Calculated properties

At the r²SCAN level, monoclinic Cu₂SiS₃ (space group Cc, #9) shows a rms displacement at 298 K (S, a) of 0.087 Å, a rms displacement at 298 K (S, b) of 0.087 Å and a rms displacement at 298 K (S, c) of 0.090 Å.

According to r²SCAN, triclinic Sn₅O₂(PO₄)₂ (space group P1̄, #2) has a rms displacement at 298 K (O, a) of 0.144 Å, a rms displacement at 298 K (O, b) of 0.135 Å and a rms displacement at 298 K (O, c) of 0.146 Å.

According to r²SCAN, SrMgPt (space group Pnma) has a rms displacement at 298 K (Sr, a) of 0.099 Å, a rms displacement at 298 K (Sr, b) of 0.102 Å, a rms displacement at 298 K (Sr, c) of 0.101 Å, a rms displacement at 298 K (Mg, a) of 0.103 Å, a rms displacement at 298 K (Mg, b) of 0.104 Å and a rms displacement at 298 K (Mg, c) of 0.110 Å.

At the r²SCAN level, orthorhombic ordered Sn₀.₅Ge₀.₅O₂ (space group Cmmm, #65) shows a rms displacement at 298 K (O, a) of 0.069 Å, a rms displacement at 298 K (O, b) of 0.077 Å and a rms displacement at 298 K (O, c) of 0.060 Å.

At the r²SCAN level, rhombohedral Ti₈C₅ (space group R3̄m, #166) shows a rms displacement at 298 K (Ti, c) of 0.056 Å, a rms displacement at 298 K (Ti, perpendicular to c) of 0.056 Å, a rms displacement at 298 K (C, c) of 0.066 Å and a rms displacement at 298 K (C, perpendicular to c) of 0.061 Å.

At the r²SCAN level, orthorhombic Ca₃TaN₃ (space group Cmcm, #63) shows a rms displacement at 298 K (Ca, a) of 0.083 Å, a rms displacement at 298 K (Ca, b) of 0.089 Å, a rms displacement at 298 K (Ca, c) of 0.082 Å, a rms displacement at 298 K (Ta, a) of 0.065 Å, a rms displacement at 298 K (Ta, b) of 0.064 Å and a rms displacement at 298 K (Ta, c) of 0.066 Å.

At the r²SCAN level, orthorhombic Rh₂S₃ (space group Pbcn, #60) shows a rms displacement at 298 K (Rh, a) of 0.057 Å, a rms displacement at 298 K (Rh, b) of 0.055 Å, a rms displacement at 298 K (Rh, c) of 0.057 Å, a rms displacement at 298 K (S, a) of 0.063 Å, a rms displacement at 298 K (S, b) of 0.061 Å and a rms displacement at 298 K (S, c) of 0.063 Å.

According to r2SCAN+rVV10, Tl5Hg2I4Br5 (space group I4/mcm) has a rms displacement at 298 K (Br, c) of 0.161 Å and a rms displacement at 298 K (Br, perpendicular to c) of 0.165 Å.

According to r²SCAN, monoclinic Li₃BO₃ (space group P2₁/c, #14) has a rms displacement at 298 K (O, a) of 0.098 Å, a rms displacement at 298 K (O, b) of 0.085 Å and a rms displacement at 298 K (O, c) of 0.084 Å.

At the r²SCAN level, SrHfN2 (space group P4/nmm) shows a rms displacement at 298 K (Sr, c) of 0.079 Å, a rms displacement at 298 K (Sr, perpendicular to c) of 0.099 Å, a rms displacement at 298 K (Hf, c) of 0.060 Å, a rms displacement at 298 K (Hf, perpendicular to c) of 0.059 Å, a rms displacement at 298 K (N, c) of 0.093 Å and a rms displacement at 298 K (N, perpendicular to c) of 0.091 Å.

According to r2SCAN+rVV10, stannite Cu₂MnGeTe₄ has a rms displacement at 298 K (Cu, c) of 0.141 Å, a rms displacement at 298 K (Cu, perpendicular to c) of 0.133 Å, a rms displacement at 298 K (Mn, c) of 0.136 Å, a rms displacement at 298 K (Mn, perpendicular to c) of 0.125 Å, a rms displacement at 298 K (Ge, c) of 0.104 Å and a rms displacement at 298 K (Ge, perpendicular to c) of 0.109 Å.

At the r2SCAN+U+rVV10 level, tetragonal Cs₃MnCl₅ (space group I4/mcm, #140) shows a rms displacement at 298 K (Cs, c) of 0.175 Å, a rms displacement at 298 K (Cs, perpendicular to c) of 0.160 Å, a rms displacement at 298 K (Mn, c) of 0.132 Å, a rms displacement at 298 K (Mn, perpendicular to c) of 0.160 Å, a rms displacement at 298 K (Cl, c) of 0.184 Å and a rms displacement at 298 K (Cl, perpendicular to c) of 0.182 Å.

At the r2SCAN+rVV10 level, triclinic C₂H₆MnO₆P₂ (space group P1̄, #2) shows a rms displacement at 298 K (C, a) of 0.109 Å, a rms displacement at 298 K (C, b) of 0.132 Å, a rms displacement at 298 K (C, c) of 0.096 Å, a rms displacement at 298 K (P, a) of 0.087 Å, a rms displacement at 298 K (P, b) of 0.091 Å and a rms displacement at 298 K (P, c) of 0.088 Å.

At the r²SCAN level, orthorhombic Ga₂AlN₃ (space group Imm2, #44) shows a rms displacement at 298 K (N, a) of 0.061 Å, a rms displacement at 298 K (N, b) of 0.060 Å and a rms displacement at 298 K (N, c) of 0.061 Å.

At the r²SCAN level, tetragonal Y₂Pd₂O₅ (space group P4₂/m, #84) shows a rms displacement at 298 K (Y, c) of 0.075 Å, a rms displacement at 298 K (Y, perpendicular to c) of 0.073 Å, a rms displacement at 298 K (Pd, c) of 0.059 Å, a rms displacement at 298 K (Pd, perpendicular to c) of 0.065 Å, a rms displacement at 298 K (O, c) of 0.076 Å and a rms displacement at 298 K (O, perpendicular to c) of 0.081 Å.

At the r²SCAN level, alpha-GaO(OH) (space group Pnma, #62) shows a rms displacement at 298 K (Ga, a) of 0.063 Å, a rms displacement at 298 K (Ga, b) of 0.057 Å, a rms displacement at 298 K (Ga, c) of 0.067 Å, a rms displacement at 298 K (O, a) of 0.071 Å, a rms displacement at 298 K (O, b) of 0.070 Å and a rms displacement at 298 K (O, c) of 0.069 Å.

According to r²SCAN, monoclinic Sr₂BiScO₆ (space group P2₁/c, #14) has a rms displacement at 298 K (Sc, a) of 0.064 Å, a rms displacement at 298 K (Sc, b) of 0.063 Å, a rms displacement at 298 K (Sc, c) of 0.063 Å, a rms displacement at 298 K (O, a) of 0.088 Å, a rms displacement at 298 K (O, b) of 0.093 Å and a rms displacement at 298 K (O, c) of 0.090 Å.

According to r2SCAN+rVV10, CrPSeS3 (space group C2/m) has a rms displacement at 298 K (Se, a) of 0.081 Å, a rms displacement at 298 K (Se, b) of 0.093 Å, a rms displacement at 298 K (Se, c) of 0.114 Å, a rms displacement at 298 K (S, a) of 0.106 Å, a rms displacement at 298 K (S, b) of 0.110 Å and a rms displacement at 298 K (S, c) of 0.120 Å.

According to r²SCAN, orthorhombic NaH₂PO₄·2H₂O (space group P2₁2₁2₁, #19) has a rms displacement at 298 K (P, a) of 0.123 Å, a rms displacement at 298 K (P, b) of 0.111 Å, a rms displacement at 298 K (P, c) of 0.099 Å, a rms displacement at 298 K (O, a) of 0.156 Å, a rms displacement at 298 K (O, b) of 0.145 Å and a rms displacement at 298 K (O, c) of 0.135 Å.

According to r2SCAN+U, triclinic La₂FeGeO₆ (space group P1̄, #2) has a rms displacement at 298 K (La, a) of 0.079 Å, a rms displacement at 298 K (La, b) of 0.080 Å, a rms displacement at 298 K (La, c) of 0.079 Å, a rms displacement at 298 K (Fe, a) of 0.070 Å, a rms displacement at 298 K (Fe, b) of 0.069 Å and a rms displacement at 298 K (Fe, c) of 0.070 Å.

At the r2SCAN+U level, Na4NiTeO6 (space group P-1) shows a rms displacement at 298 K (Te, a) of 0.056 Å, a rms displacement at 298 K (Te, b) of 0.061 Å, a rms displacement at 298 K (Te, c) of 0.057 Å, a rms displacement at 298 K (O, a) of 0.076 Å, a rms displacement at 298 K (O, b) of 0.079 Å and a rms displacement at 298 K (O, c) of 0.077 Å.

At the r²SCAN level, triclinic Li₂ZnW₂O₈ (space group P1̄, #2) shows a rms displacement at 298 K (Li, a) of 0.117 Å, a rms displacement at 298 K (Li, b) of 0.121 Å, a rms displacement at 298 K (Li, c) of 0.116 Å, a rms displacement at 298 K (Zn, a) of 0.084 Å, a rms displacement at 298 K (Zn, b) of 0.092 Å and a rms displacement at 298 K (Zn, c) of 0.097 Å.

According to r²SCAN, tetragonal CaCu₂Si₂ (space group I4/mmm, #139) has a rms displacement at 298 K (Ca, c) of 0.087 Å, a rms displacement at 298 K (Ca, perpendicular to c) of 0.077 Å, a rms displacement at 298 K (Cu, c) of 0.081 Å, a rms displacement at 298 K (Cu, perpendicular to c) of 0.092 Å, a rms displacement at 298 K (Si, c) of 0.077 Å and a rms displacement at 298 K (Si, perpendicular to c) of 0.079 Å.

According to r²SCAN, orthorhombic La₂GaSbO₇ (space group Imma, #74) has a rms displacement at 298 K (La, a) of 0.067 Å, a rms displacement at 298 K (La, b) of 0.086 Å, a rms displacement at 298 K (La, c) of 0.081 Å, a rms displacement at 298 K (Ga, a) of 0.069 Å, a rms displacement at 298 K (Ga, b) of 0.068 Å and a rms displacement at 298 K (Ga, c) of 0.069 Å.

According to r2SCAN+rVV10, trigonal SrMn₂Sb₂ (space group P3̄m1, #164) has a rms displacement at 298 K (Sr, c) of 0.103 Å, a rms displacement at 298 K (Sr, perpendicular to c) of 0.106 Å, a rms displacement at 298 K (Mn, c) of 0.103 Å, a rms displacement at 298 K (Mn, perpendicular to c) of 0.111 Å, a rms displacement at 298 K (Sb, c) of 0.095 Å and a rms displacement at 298 K (Sb, perpendicular to c) of 0.101 Å.

According to r²SCAN, orthorhombic ordered Hf₀.₂₅Ti₀.₇₅N (space group Cmmm, #65) has a rms displacement at 298 K (N, a) of 0.058 Å, a rms displacement at 298 K (N, b) of 0.061 Å and a rms displacement at 298 K (N, c) of 0.058 Å.

According to r²SCAN, monoclinic Y₂Fe₂Si₂C (space group C2/m, #12) has a rms displacement at 298 K (Y, a) of 0.068 Å, a rms displacement at 298 K (Y, b) of 0.067 Å, a rms displacement at 298 K (Y, c) of 0.066 Å, a rms displacement at 298 K (Fe, a) of 0.062 Å, a rms displacement at 298 K (Fe, b) of 0.061 Å and a rms displacement at 298 K (Fe, c) of 0.069 Å.

At the r2SCAN+U level, tetragonal Mg₁₄NiVO₁₆ (space group P4/mmm, #123) shows a rms displacement at 298 K (Mg, c) of 0.063 Å, a rms displacement at 298 K (Mg, perpendicular to c) of 0.063 Å, a rms displacement at 298 K (Ni, c) of 0.058 Å, a rms displacement at 298 K (Ni, perpendicular to c) of 0.058 Å, a rms displacement at 298 K (V, c) of 0.051 Å and a rms displacement at 298 K (V, perpendicular to c) of 0.053 Å.

At the r²SCAN level, HfZrSi2O8 (space group I-4m2) shows a rms displacement at 298 K (O, c) of 0.063 Å and a rms displacement at 298 K (O, perpendicular to c) of 0.076 Å.

According to r2SCAN+U, triclinic BaSn₂VF₈ (space group P1̄, #2) has a rms displacement at 298 K (V, a) of 0.107 Å, a rms displacement at 298 K (V, b) of 0.098 Å, a rms displacement at 298 K (V, c) of 0.094 Å, a rms displacement at 298 K (F, a) of 0.156 Å, a rms displacement at 298 K (F, b) of 0.130 Å and a rms displacement at 298 K (F, c) of 0.133 Å.

According to r2SCAN+rVV10, orthorhombic RbKS (space group Pnma, #62) has a rms displacement at 298 K (S, a) of 0.147 Å, a rms displacement at 298 K (S, b) of 0.138 Å and a rms displacement at 298 K (S, c) of 0.142 Å.

According to r²SCAN, orthorhombic AgMg₂F₅ (space group Cmcm, #63) has a rms displacement at 298 K (F, a) of 0.116 Å, a rms displacement at 298 K (F, b) of 0.109 Å and a rms displacement at 298 K (F, c) of 0.106 Å.